Computed values

Q: What does GFN1-xTB (tight binding) give for monoclinic GeSi2N4 (space group P2_1/m, no. 11) (applied [010]–[100] shear of +1.5%)?
A: The hole mass (harmonic mean over directions) is 2.092 m_e, the energy relative to the unstrained cell is 0.486 meV/atom and the shear stress is 0.877 GPa.

Task: estimate the r2SCAN result for trigonal ScGaCu2O4 (space group P-3m1, no. 164) (remark: doubtful).
Answer: hole mass (harmonic mean over directions) 1.908 m_e

Task: estimate the PBE+D3(BJ) result for In2Ga6Se5S3 (space group P3m1) (+1.6% uniaxial strain along [11-20]).
Answer: hole mass (harmonic mean over directions) 0.236 m_e, energy relative to the unstrained cell 1.420 meV/atom and uniaxial stress, positive in tension 1.219 GPa

Task: estimate the PBEsol result for tetragonal SnO2 (space group P4_2/nmc, no. 137) (in the ZrO2 lattice).
Answer: hole mass (harmonic mean over directions) 1.109 m_e

Q: What does PBEsol give for triclinic GaAlIn2S6 (space group P1, no. 1) (remark: doubtful)?
A: The hole mass (harmonic mean over directions) is 0.777 m_e.

Q: What does r2SCAN give for hexagonal Y2MgTe4 (space group P-6m2, no. 187) (-1% (0001) biaxial strain)?
A: The hole mass (harmonic mean over directions) is 0.726 m_e, the energy relative to the unstrained cell is 1.620 meV/atom and the mean in-plane stress, positive in tension is -0.635 GPa.

Task: estimate the PBE result for monoclinic GeSi3O8 (space group C2, no. 5) (-1.5% (001) biaxial strain).
Answer: hole mass (harmonic mean over directions) 2.485 m_e, energy relative to the unstrained cell 1.728 meV/atom and mean in-plane stress, positive in tension -0.858 GPa

Task: estimate the PBE result for orthorhombic HfBa3F10 (space group Pmmm, no. 47) (remark: doubtful).
Answer: hole mass (harmonic mean over directions) 2.485 m_e